{"compound": "a-InGaZnO₄ at a low density of 5.53 g/cm³", "system": "In atom (neighbours O at 2.07, 2.09, 2.22, 2.32, 2.35 and 2.39 Å; nearest metal Ga at 2.91 Å; 3.73 Å from the defect) at interstitial H (charge 0; as H on metal; nearest metals Zn at 1.8 Å, Zn at 1.8 Å, Zn at 3.4 Å, Zn at 3.4 Å and Ga at 3.5 Å)", "method": "HSE06 on r2SCAN geometries", "remark": "a learned potential made the glass; this method's Ga and In couplings were 30 to 70% too small in two measured radicals; the isotropic part lacks core polarization; this form is never the stable one in HSE06", "¹¹⁵In Fermi contact hyperfine coupling [MHz]": -16.4, "principal value of A(¹¹⁵In) with the smallest magnitude [MHz]": -16.2, "¹¹⁵In A-tensor principal value (middle by absolute value) [MHz]": -16.3, "largest-magnitude principal value of the ¹¹⁵In hyperfine tensor [MHz]": -16.8}
{"compound": "unsupported w-AlN(101̄0) film (P6_3mc, 8 cation layers)", "system": "bare", "method": "r2SCAN+rVV10", "remark": "not checked against measurements", "polar displacement in the middle of the film as a fraction of the bulk value, along the bulk displacement direction [%]": 100, "size of the in-plane polar shift between the cation and anion sublattices in the middle of the film [Å]": 0.589, "unsigned cation–anion polar displacement along the film normal at mid-thickness [Å]": 0.000}
{"compound": "orthorhombic Rh₂Si", "space_group": "Pnma", "system": "(111) facet, outer planes as cut: Rh/Rh/Si/Si at depths of 0.0/0.2/0.3/0.5 Å, axes: 5.5 × 3.9 × 7.4 Å", "method": "RPBE//rev-vdW-DF2", "remark": "not checked against measurements", "γ_surf (at mid-range chemical potentials) [J/m^2]": 2.00}
{"compound": "bare TiSi₂ (C54) (001)", "system": "reaction AcOH → C2H3O2* + H* (by C-H scission; AcOH = acetic acid), 1.57 nm² cell, gas at 10 Pa", "method": "transition-state theory on rev-vdW-DF2//r2SCAN+rVV10", "remark": "this method missed its lab check on sticking probabilities; includes a rearrangement of the surface; the slab has a lower form; with estimated vibrations", "log10 of the surface reaction rate constant relative to the adsorbed state, k in s⁻¹, T = 250 °C": -1.3}